Simulation summary

According to transition-state theory with Eckart tunneling on ωB97M-V//ωB97X-D3(BJ), the gas-phase oxidative-addition pathway from Rh(CH2CHCH2)(CO) + CH3OH to RhH(CH2CHCH2)(CH3O)(CO) (remark: this method missed its lab check on rates; may be far slower at low pressure) has a log10 of the bimolecular rate constant in cm³/(molecule·s) at 100 °C (high-pressure limit) of -21.5, a log10 of the bimolecular rate constant in cm³/(molecule·s) at 200 °C (high-pressure limit) of -20.0, a log10 of the bimolecular rate constant in cm³/(molecule·s) at 300 °C (high-pressure limit) of -19.1 and a log10 of the bimolecular rate constant in cm³/(molecule·s) at 400 °C (high-pressure limit) of -18.4. At the r2SCAN meta-GGA level, an In atom (bonded to 7 O; to 6 O without the defect; 2.68 Å from the defect) at interstitial H (charge -1; as a hydroxyl; nearest metals Zn at 2.2 Å, Zn at 2.4 Å, Zn at 2.5 Å, In at 2.7 Å and In at 2.7 Å) in a-InZnO (In:Zn = 1:2) (remark: such values missed their lab check, which had only other elements; a learned potential made the glass; metals trap two of the electrons, and in HSE06 such forms are almost never as stable as charge +1; includes a lasting rearrangement of the glass) shows a ¹¹⁵In NMR quadrupolar coupling parameter C_Q of -144 MHz and a quadrupole asymmetry parameter η of 0.44.